Calculated properties

Q: What does DFT (r2SCAN) give for CaNiGeSi (Cmcm) (remark: metallic, and in good metals electrons carry most of the heat)?
A: The Pugh's ductility index (B/G) is 1.82, the longitudinal wave velocity is 5.82 km s⁻¹, the shear-wave speed c$_{s}$ is 3.28 km s⁻¹, the v$_{m}$ is 3.65 km s⁻¹, the θ$_{D}$ is 421 K and the amorphous limit of the lattice thermal conductivity is 1.0 W/mK.